a single Co adatom on Cu(100) with 0.25 ML Pd substituted into the top layer was studied in PBEsol (remark: not checked against measurements; the added element's arrangement is assumed), where its hopping barrier along the easiest diffusion direction equals 0.764 eV and its exchange-mechanism migration barrier of the adatom at the surface equals 0.761 eV.
a single Al adatom on Ta(110) under 3% of biaxial tension was studied in r2SCAN+rVV10 (remark: not checked against measurements), where its hopping barrier along the easiest diffusion direction equals 0.521 eV.